hexagonal ordered In$_{0.5}$Ga$_{0.5}$S [No. 186], neutral In$_{\mathrm{Ga}}$, 32-atom simulation cell, with respect to the elemental phases; rev-vdW-DF2; defect formation energy: 0.20 eV
tetragonal ordered BaIn$_{3.5}$Al$_{0.5}$ [No. 115], neutral V$_{\mathrm{In}}$ (site 3 of 5), 30-atom simulation cell, with respect to the elemental phases; SOGGA11 (remark: doubtful: it includes the strain energy of another functional's geometry); defect formation energy: 0.39 eV